DFT results

LaScSb2 [R-3m] by r²SCAN -> D_calc 5.89 g cm⁻³, formation energy ΔEcp relative to the most competing phases 31 meV per atom, cohesive energy 4.56 eV/atom, DOS at the Fermi level 0.127 per eV per atom
Na5MgSiP [P-6m2] by LAK -> D_calc 1.82 g cm⁻³
Lu2Rh17 [R-3m] by r²SCAN -> D_calc 11.86 g cm⁻³, formation energy ΔEcp relative to the most competing phases 122 meV per atom, cohesive energy 5.45 eV/atom, DOS at the Fermi level 1.19 per eV per atom
HfVSi [I4/mmm] by r²SCAN -> D_calc 8.99 g cm⁻³, formation energy ΔEcp relative to the most competing phases 20 meV per atom, cohesive energy 6.00 eV/atom, DOS at the Fermi level 0.46 per eV per atom
Ca3ScPd12Ge2 [P21/m] by r²SCAN -> D_calc 8.36 g cm⁻³, formation energy ΔEcp relative to the most competing phases 19 meV per atom, DOS at the Fermi level 0.26 per eV per atom
HfTiMo4 [F-43m] by GGA-PBE -> D_calc 9.61 g cm⁻³, cohesive energy 6.23 eV/atom, DOS at the Fermi level 0.54 per eV per atom
SrCd2 [P6/mmm] by r²SCAN -> D_calc 5.83 g cm⁻³, formation energy ΔEcp relative to the most competing phases 20 meV per atom, cohesive energy 1.67 eV/atom, DOS at the Fermi level 0.70 per eV per atom
trinickel disulphide [R-3c] by r²SCAN -> D_calc 6.16 g cm⁻³, DOS at the Fermi level 0.519 per eV per atom [experiment: Ni3S2 (hexagonal, R32): density 5.87 g/cm³ (298 K)]